vacancy-compensated, anion-doped Pca2₁ ZrO2 with N on 3.12% of anion sites and 1.56% of O sites empty (monodomain (001) film under -2% biaxial epitaxial strain, Zr32O61N2 cell, long axis along 1, polarization (relative to fluorite) along 3) was studied in DFT-LDA (remark: not checked against measurements; functionals disagree widely), where its piezoelectric constant d33,f of a clamped film (along its normal) equals -1.91 pm/V.
An In atom (neighbours O at 2.14, 2.16, 2.18, 2.22 and 2.31 Å; nearest metal Ga at 3.11 Å; 2.08 Å from the defect) at an O vacancy (charge +1; the missing O was bonded to 2 In and 1 Zn; nearest metals In at 2.1 Å, In at 2.1 Å, Zn at 2.7 Å, Zn at 3.6 Å and Zn at 3.7 Å) in low-density amorphous structure of InGaZnO4 at 5.53 grams per cubic centimetre was studied in r2SCAN meta-GGA (remark: not checked against measurements; a learned potential made the glass; it may ionize in a larger cell; this method's Ga and In couplings were 30 to 70% too small in two measured radicals; the isotropic part lacks core polarization; this form is never the stable one in HSE06), where its isotropic ¹¹⁵In hyperfine coupling equals 1537 MHz, its principal ¹¹⁵In hyperfine value (smallest in size) equals 1497 MHz, its principal ¹¹⁵In hyperfine value (middle in size) equals 1500 MHz and its principal ¹¹⁵In hyperfine value (largest in size) equals 1612 MHz.
the homogeneous gas reaction in which W(CO)5 oxidatively adds CH3OH to afford WH(CH3O)(CO)5 was studied in transition-state theory with Eckart tunneling on ωB97M-V//ωB97X-D3(BJ) (remark: this method missed its lab check on rates; may be far slower at low pressure), where its log10 of the reaction probability per collision (100 °C, high-pressure limit) equals -13.9, its log10 of the reaction probability per collision (200 °C, high-pressure limit) equals -12.0, its log10 of the reaction probability per collision (300 °C, high-pressure limit) equals -10.7 and its log10 of the reaction probability per collision (400 °C, high-pressure limit) equals -9.8.
the gas-phase dissociation Hf(OH)4 → Hf(OH)3 + OH was studied in B2GP-PLYP-D3(BJ)//ωB97X-D3(BJ) (remark: not checked against measurements), where its bond dissociation energy at 0 K equals 5.66 eV.